According to HSE06 ΔSCF on r2SCAN geometries, the (Au$_\text{Si}$–Al$_\text{Si}$) defect complex in Si (charge -2, atom: Au with 3 Si at 2.36 Å and 1 Al at 2.47 Å, part of the defect) (remark: such values missed their lab check, which had only other elements; the reference defect: the ground state's spin is unsure; one k-point can split like atoms by about 0.3 eV; the frozen core may make Au's shifts too large) has an Au 4f BE shift referenced to the gold-on-silicon defect with charge -1 of -0.42 eV.